Computed values

r²SCAN+rVV10 predicts that P63/mmc Co(0001) on Im-3m Cr(100) has an ideal work of separation (W<sub>sep</sub>) of 3.20 J/m², a shortest nearest-neighbour distance across the interface of 2.42 Å and a ΔΦ (Co relative to Cr) of 1.27 eV.

r²SCAN+rVV10 with HSE06 band edges gives the cubic potassium magnesium fluoride (100)/rhombohedral RbYS<sub>2</sub> (11-20) heterojunction a valence band discontinuity ΔE<sub>v</sub> (positive if higher in KMgF<sub>3</sub>) of -4.35 eV and a conduction band discontinuity ΔE<sub>c</sub> (positive if higher in KMgF<sub>3</sub>) of 2.23 eV.